DFT results

We ran DFT-HSE06 on InAu5Al in #123 (remark: doubtful: it includes the strain energy of another functional's geometry) and found that its energy of formation is -0.22 eV per atom.
We ran DFT-PBEsol on InGaBi2 in #156 and found that its energy of formation is 0.07 eV per atom.
When Rb2Mg2PBi in #99 is calculated with r2SCAN+D4, the energy of formation is -0.63 eV per atom.
We ran DFT-HSE06 on Rh4NiAu in #123 and found that its energy of formation is 0.15 eV per atom.
When HfAg2Au in #139 is calculated with DFT-HSE06, the energy of formation is -0.10 eV per atom.
We ran SevenNet-0 (machine-learned potential) on Mg9InSi2 in P4/mmm and found that its energy of formation is 0.01 eV per atom.
When Au3Sn2Pb in #155 is calculated with r2SCAN+rVV10, the energy of formation is -0.11 eV per atom.
We ran rSCAN on V2Rh in #227 and found that its energy of formation is -0.21 eV per atom.
When SnPbGeSi in #24 is calculated with LAK (remark: doubtful: it includes the strain energy of another functional's geometry), the energy of formation is 0.22 eV per atom.
We ran DFT (LDA) on BeZnGeSiAs4 in #82 (remark: doubtful: it includes the strain energy of another functional's geometry) and found that its energy of formation is -0.16 eV per atom.
When CdNbNi2 in #123 is calculated with vdW-DF-C09, the energy of formation is -0.08 eV per atom.
We ran rVV10 on Hf2ZrPbSe8 in #156 and found that its energy of formation is -0.96 eV per atom.
When Cs2PtCl2Br2 in #25 is calculated with PET-OMAD-S (machine-learned potential), the energy of formation is -1.34 eV per atom.
When ZrSn5O3 in P31m is calculated with vdW-DF2, the energy of formation is -1.13 eV per atom.
When Mo2SnN in #160 is calculated with DFT-r2SCAN, the energy of formation is 0.02 eV per atom.
We ran DFT-PBEsol on InGa3Al2As6 in #25 and found that its energy of formation is -0.32 eV per atom.
We ran DFT (LDA) on Zr4InGa in #97 (remark: doubtful: it includes the strain energy of another functional's geometry) and found that its energy of formation is -0.33 eV per atom.
When WIr2Ni in #139 is calculated with SCAN (remark: doubtful: it includes the strain energy of another functional's geometry), the energy of formation is -0.28 eV per atom.
We ran DFT-PBEsol on Ag3Tl3Te5Se in Cm and found that its energy of formation is -0.09 eV per atom.
When In3GaSb4 in Amm2 is calculated with DFT-PBEsol, the energy of formation is -0.07 eV per atom.
We ran DFT-HSE06 on Ni3In2Bi in P-6m2 and found that its energy of formation is -0.17 eV per atom.
We ran DFT-r2SCAN on Zr3MoCN3 in Amm2 and found that its energy of formation is -1.36 eV per atom.
We ran SCAN+rVV10 on SrMgPd2Zn in I-4m2 (remark: doubtful: it includes the strain energy of another functional's geometry) and found that its energy of formation is -0.60 eV per atom.
We ran DFT-r2SCAN on Ru3Ir in #25 and found that its energy of formation is -0.05 eV per atom.
We ran DFT-PBEsol on NaGaSTe in #9 and found that its energy of formation is -0.75 eV per atom.
We ran DFT (LDA) on SrNi2In2 in #139 and found that its energy of formation is -0.24 eV per atom.
We ran DFT-r2SCAN on Pb3WO6 in #12 and found that its energy of formation is -1.68 eV per atom.
We ran RPA@r2SCAN on B2Al2NAsP2 in C2 and found that its energy of formation is -0.46 eV per atom.
When I3BrCl4 in #6 is calculated with PET-OMat-S+D3(BJ) (machine-learned potential), the energy of formation is -0.52 eV per atom.
When BaAg5 in #216 is calculated with MACE-MPA-0 (machine-learned potential), the energy of formation is -0.13 eV per atom.
We ran DFT-HSE06 on HfNb3O6 in #148 and found that its energy of formation is -2.79 eV per atom.
When In4C2SSe in #82 is calculated with DFT-r2SCAN, the energy of formation is 0.01 eV per atom.